First-principles data

rammelsbergite (NiAs₂) / LDA / DOS within ~0.2 eV of E_F 0.407 states/eV per atom
MnFe₆Pt (Cmmm, orthorhombic) / r2SCAN / DOS within ~0.2 eV of E_F 0.560 states/eV per atom / spin polarization ratio near the Fermi energy -56.62 % / maximum local spin moment 3.229 μ_B
GaGeSbSe₄ (I4̄m2, tetragonal), under 3 GPa pressure / PW91 / DOS within ~0.2 eV of E_F 0.277 states/eV per atom
WCoCu (P3₁12, trigonal) / PBE / DOS within ~0.2 eV of E_F 0.929 states/eV per atom
Ba2SrSi6 (P-3m1), +1.5% biaxial strain in the (10-10) plane, other dimensions held / PBEsol / DOS within ~0.2 eV of E_F 0.299 states/eV per atom / strain energy 4.019 meV atom⁻¹ / avg. in-plane stress (+ = tension) 1.810 GPa
R8 Ge (R3̄, rhombohedral) / GFN1-xTB (tight binding) / DOS within ~0.2 eV of E_F 0.090 states/eV per atom / isotropic shear modulus μ (Hill approximation) 33.97 GPa / VRH Young's modulus 85.68 GPa / energy per atom referenced to the P63/mmc structure 148.7 meV atom⁻¹; vs observed: Ge (Fd-3m): shear modulus 54.6 GPa, Young's modulus 128 GPa
Pd₄GeSi (C2/m, monoclinic), under 6 GPa pressure / r2SCAN / DOS within ~0.2 eV of E_F 0.340 states/eV per atom
WSiC₂ (R3m, rhombohedral) / MS2 / DOS within ~0.2 eV of E_F 0.386 states/eV per atom / ⟨v_F⟩ 3.437 10⁵ m/s
Ag₃Bi (Pmm2, orthorhombic) / r2SCAN / DOS within ~0.2 eV of E_F 0.294 states/eV per atom / ⟨v_F⟩ 9.775 10⁵ m/s
VPtTe₄ (P2/m, monoclinic) / PBE / DOS within ~0.2 eV of E_F 0.572 states/eV per atom / spin polarization ratio near the Fermi energy 46.67 % / maximum local spin moment 1.537 μ_B
La2MnAlO6 (P4/mmm), at 4 GPa / vdW-DF-cx / DOS within ~0.2 eV of E_F 0.188 states/eV per atom / maximum local spin moment 3.028 μ_B
CaTa2Pb2 (P4/nmm) / LAK / DOS within ~0.2 eV of E_F 1.200 states/eV per atom
NbMoS3Se, sheet, +1.5% uniaxial strain along a shortest lattice vector, other dimensions held / PBE / DOS within ~0.2 eV of E_F 0.451 states/eV per atom / strain energy 2.406 meV atom⁻¹ / σ_2D (uniaxial, tensile positive) 1.585 N/m
ZrTi₄N₅ (R3̄m, rhombohedral) / PBE / DOS within ~0.2 eV of E_F 0.426 states/eV per atom
Li₂RhPtGa₄ (R3̄m, rhombohedral), -1% isotropic strain within the (0001) plane / r2SCAN / DOS within ~0.2 eV of E_F 0.314 states/eV per atom / strain energy 2.021 meV atom⁻¹ / avg. in-plane stress (+ = tension) -2.450 GPa
HfFeB (P6̄2m, hexagonal) / PBEsol / DOS within ~0.2 eV of E_F 0.474 states/eV per atom
rock-salt GeC, (001) biaxial strain, ε_∥ = +3%, ε_⊥ = 0 / LDA / DOS within ~0.2 eV of E_F 0.460 states/eV per atom / ⟨v_F⟩ 6.974 10⁵ m/s / strain energy 23.44 meV atom⁻¹ / avg. in-plane stress (+ = tension) 11.67 GPa
Ti₂SeS (Pmm2, orthorhombic), +2.4% isotropic strain within the (010) plane / GFN1-xTB (tight binding) / DOS within ~0.2 eV of E_F 3.200 states/eV per atom / ⟨v_F⟩ 0.379 10⁵ m/s / avg. in-plane stress (+ = tension) 3.315 GPa
NbTi3Ge4 (Pmmm) / RPBE / DOS within ~0.2 eV of E_F 0.579 states/eV per atom
Co₃NiB₂ (Fmm2, orthorhombic), [010] axis strained uniaxially by +1.5% / WC / DOS within ~0.2 eV of E_F 1.179 states/eV per atom / spin polarization ratio near the Fermi energy -50.36 % / maximum local spin moment 0.844 μ_B
Sn₄As₃ (R3̄m, rhombohedral), [11̄00] axis strained uniaxially by +2.4% / optB88-vdW (remark: doubtful) / DOS within ~0.2 eV of E_F 0.381 states/eV per atom
AuInS₂ (P3m1, trigonal) / PBE+D3(BJ) / DOS within ~0.2 eV of E_F 0.187 states/eV per atom / ⟨v_F⟩ 3.858 10⁵ m/s
RuCoNiSi₆ (I4mm, tetragonal) / LDA / DOS within ~0.2 eV of E_F 0.399 states/eV per atom
CrFeCo₂N₄ (Cm, monoclinic), -0.5% isotropic strain within the (001) plane / PBEsol / DOS within ~0.2 eV of E_F 0.701 states/eV per atom / strain energy 0.422 meV atom⁻¹ / avg. in-plane stress (+ = tension) -1.204 GPa